{"compound": "ordered AlP₀.₅As₀.₅", "space_group": "P3m1", "system": "cell parameters taken from Ga₂PAs", "method": "PBE", "remark": "without LO-TO splitting", "highest phonon wavenumber at q = 0 (without LO–TO splitting) [cm-1]": 401}
{"compound": "ordered Mg₀.₅Zn₀.₅S₀.₅Se₀.₂₅Te₀.₂₅", "space_group": "P1", "system": "-3% biaxial strain parallel to (001), zero out-of-plane strain", "method": "PET-OMat-S (machine-learned potential)", "strain energy per atom [meV atom⁻¹]": 16.87, "average in-plane normal stress (+ tensile, − compressive) [GPa]": -3.815}
{"compound": "Ge3Si5", "space_group": "P3m1", "system": "-3% biaxial strain in the (0001) plane", "method": "GW (G0W0 from PBE)", "calculated energy gap [eV]": 0.5}
{"compound": "ordered Sn₀.₂Ge₀.₁Si₀.₇", "space_group": "R3m", "system": "+3% biaxial strain parallel to (0001), zero out-of-plane strain", "method": "PBEsol", "calculated energy gap [eV]": 0.0}
{"compound": "HfZrO4", "space_group": "P-421m", "method": "PBEsol", "lowest optical phonon frequency at Γ (imaginary shown as negative) [cm-1]": 91.82, "average high-frequency dielectric constant": 4.939, "n∞ (orientational average)": 2.222, "birefringence Δn (ne − no)": 0.136}
{"compound": "ZnGeN2", "space_group": "R3m", "system": "+0.8% biaxial strain in the (0001) plane", "method": "PBE", "lowest optical phonon frequency at Γ (imaginary shown as negative) [cm-1]": 123.4}
{"compound": "Sb₃Te₄", "space_group": "P6₃/m", "method": "PBE", "volume per atom [Å³/atom]": 34}
{"compound": "Y₂PCl₃", "space_group": "P4/mmm", "system": "+1.5% isotropic strain within the (100) plane", "method": "PBEsol", "strain energy per atom [meV atom⁻¹]": 5.583, "average in-plane normal stress (+ tensile, − compressive) [GPa]": 2.311}